According to r²SCAN+rVV10, the reaction Ru(EtCp)2 → C14H17Ru* + H* (by C-H scission, and then H2O leaves to the gas; Ru(EtCp)2 = bis(ethylcyclopentadienyl)ruthenium) at a full inhibitor layer of bis(dimethylamino)dimethylsilane (bound by SiMe2(NMe2)2 + H* → SiC4H12N* + C2H7N; 1.4 per nm²), less one molecule per cell, on Cu2O(100) with 5.6 bridging OH per nm² (a model of copper's native oxide) (1.43 nm² cell) (remark: not checked against measurements) has a transition-state level, with the zero of energy at the separated reactants of 0.32 eV, a reaction barrier from the adsorbed state of 1.59 eV, a shift of the transition-state energy by the inhibitor, inhibited less uninhibited surface, each at its best site of -0.19 eV, an energy change of reaction from isolated reactants to adsorbed products of -0.06 eV and a reaction energy between isolated reactants and isolated products of -0.43 eV.